Simulation summary

When SiH3Cl adsorbed on Si-terminated Mo3Si(110) precovered with 17.0 O per nm² (1.35 nm² cell) is calculated with rev-vdW-DF2 (remark: this method missed its lab check on clean surfaces; the surface itself rearranges; the layer rearranges into a lower form than its reference; it may split as it lands; the search may have missed a lower arrangement of the layer; may include a further rebuilding of the surface), the E_ads (negative if bound) is -0.34 eV.
When (CH₃)₂NNH₂ on MeCp-covered Ir(111) (MeCp coverage 1.9 nm⁻²) (surface cell area 1.61 nm²) is calculated with RPBE//rev-vdW-DF2 (remark: the same calculation in rev-vdW-DF2 missed its lab check on clean surfaces), the E_ads (negative if bound) is 0.01 eV.
We ran RPBE//rev-vdW-DF2 on Al(N(CH3)2)Br2 adsorbed on Al-terminated D023-ZrAl3(110) (remark: the same calculation in rev-vdW-DF2 missed its lab check) and found that its E_ads (negative if bound) is -1.52 eV and its E_f [Al(s)/HBr(g)/CH₄(g)/NH₃(g)/H₂(g) references] is -1.50 eV.
When Co(acac)2 adsorbed on Si-terminated CoSi2(111) precovered with 8.1 H per nm² (1.49 nm² cell, acac: acetylacetonate) is calculated with RPBE//rev-vdW-DF2 (remark: the same calculation in rev-vdW-DF2 missed its lab check on clean surfaces; the layer has a lower arrangement that the search missed), the E_ads (negative if bound) is 0.73 eV.